{"compound": "HfTiSi2", "space_group": "No. 11", "method": "LDA", "density of states N(E) averaged over approximately EF ± 0.2 eV [states/eV per atom]": 0.269}
{"compound": "NbWS4", "system": "free-standing 2D crystal", "method": "PBEsol", "work function φ [eV]": 5.9}
{"compound": "AgInTe2 (11-20) surface", "space_group": "No. 160", "system": "film thickness 4.4 Å", "method": "PBEsol", "E_vac − E_CBM [eV]": 4.0}
{"compound": "InGaAlAs3 (11-20) surface", "space_group": "No. 156", "system": "film thickness 4.2 Å", "method": "PBE", "E_vac − E_CBM [eV]": 3.6}
{"compound": "Li3AlGa2S6", "space_group": "No. 5", "method": "PBE+D3(BJ)", "volumetric mass density [g/cc]": 2.825, "mean nearest-neighbour (NN) spacing [angstrom]": 2.326, "length of lattice vector a [angstrom]": 11.23, "lattice parameter b [angstrom]": 5.511, "c-axis lattice parameter [angstrom]": 7.378, "cell angle beta (conventional cell) [degrees]": 102.3}
{"compound": "Zn2SeS", "space_group": "No. 3", "method": "PBE+D3(BJ)", "remark": "doubtful: it includes the strain energy of another functional's geometry", "formation enthalpy [eV/atom]": -0.6}
{"compound": "Sn2GeTe5Se", "system": "free-standing 2D crystal", "method": "LDA", "formation enthalpy [eV/atom]": 0.0}
{"compound": "InGa3Sb4", "space_group": "No. 215", "system": "neutral interstitial In, supercell size: 32 atoms, reference: pure elements", "method": "r²SCAN", "remark": "doubtful", "energy of formation [eV]": 2.0}
{"compound": "defect stannite ZnIn2Se4 (101) surface", "system": "film thickness 5.1 Å", "method": "PET-MAD-S 1.6+D3(BJ) (machine-learned potential)", "specific surface energy [J/m^2]": 0.5}
{"compound": "Mo", "space_group": "No. 229", "method": "PBEsol", "density of states N(E) averaged over approximately EF ± 0.4 eV [states/eV per atom]": 0.672}
{"compound": "BiSbTe3", "space_group": "No. 160", "system": "substitutional Zn impurity at the Sb site, 1/7 substitution", "method": "PBE+D3(BJ)", "length of lattice vector a [angstrom]": 4.296, "c-axis lattice parameter [angstrom]": 30.03, "mean dopant-site bond length (CN = 6) [angstrom]": 2.958, "relative change in mean atomic volume [%]": -1.499}
{"compound": "PdAu2", "system": "(001) thin film, ~12 Å thick", "method": "PBE", "length of lattice vector a [angstrom]": 2.935, "mean nearest-neighbour (NN) spacing [angstrom]": 2.827, "separation of the outermost nuclei along the surface normal [angstrom]": 9.750}